First-principles data

1. Si(111), with one CH3 on each top Si atom, recoil ejection of Si from the surface, kick along the outward normal to the Si atom, which has 4 Si-Si bonds to the surface and lies 3.09 Å below the highest atom, 1.15 nm² cell at 0 K: PBEsol on r2SCAN geometries (remark: the same calculation in r2SCAN missed its lab check on differences between elements' cohesive energies) ΔE for removal of neutral Si to infinity (all atoms frozen) 9.19 eV